Compound & Symmetry & System & Method & Remark & Result \\
\hline
CoAl & R-3m & R-3m order & PBE & - & density of states within about 0.4 eV of the Fermi level 0.908 states/eV per atom; spin polarisation near the Fermi level -38.11 %; largest spin moment on one atom 0.765 μB \\
spinel CuRh2S4 & Fd-3m & - & SCAN & doubtful & density of states within about 0.4 eV of the Fermi level 0.495 states/eV per atom \\
SnSi5C2Ge4 & Pm & (001) plane strained biaxially by -1.5%, remaining dimensions unchanged & PBEsol & doubtful & density of states within about 0.4 eV of the Fermi level 0.206 states/eV per atom; energy relative to the unstrained cell 5.641 meV/atom \\
ordered Ta0.5Nb0.5C & R-3m & - & MS2 & - & density of states within about 0.4 eV of the Fermi level 0.329 states/eV per atom \\
Sn2Si6C5Ge3 & P3m1 & +1.5% [1-100]/[0001] shear strain & GFN1-xTB (tight binding) & - & density of states within about 0.4 eV of the Fermi level 0.135 states/eV per atom; energy relative to the unstrained cell -0.148 meV/atom; shear stress -0.103 GPa \\
niobium cobalt silicide Nb4CoSi & P4/mcc & - & LDA & - & density of states within about 0.4 eV of the Fermi level 0.942 states/eV per atom \\
intermetallic NiCuSn2 & P-3m1 & - & PBE & - & density of states within about 0.4 eV of the Fermi level 0.394 states/eV per atom \\
CsOs2O6 & Fd-3m & at 6 GPa & PBEsol & - & density of states within about 0.4 eV of the Fermi level 0.566 states/eV per atom \\
FePtNi6 & Cmcm & - & PBEsol & - & density of states within about 0.4 eV of the Fermi level 1.183 states/eV per atom; spin polarisation near the Fermi level -51.99 %; largest spin moment on one atom 2.866 μB \\
Pb3Hg3STe5 & Pmmm & - & PBE & doubtful & density of states within about 0.4 eV of the Fermi level 0.348 states/eV per atom \\
HfMn3Fe3SiGe5 & P2 & +1.6% equibiaxial strain in (100) & PBEsol & - & density of states within about 0.4 eV of the Fermi level 0.680 states/eV per atom; spin polarisation near the Fermi level -22.86 %; largest spin moment on one atom 1.879 μB; energy relative to the unstrained cell 7.693 meV/atom; mean in-plane stress, positive in tension 5.716 GPa \\
ZrCo6Ge6 & P6/mmm & - & PBEsol & - & density of states within about 0.4 eV of the Fermi level 0.733 states/eV per atom \\